Calculations on Rb3La2Ta3O12 (P1) with r2SCAN yield a density of 7.00 g/cm³ and a cohesive energy of 6.45 eV/atom.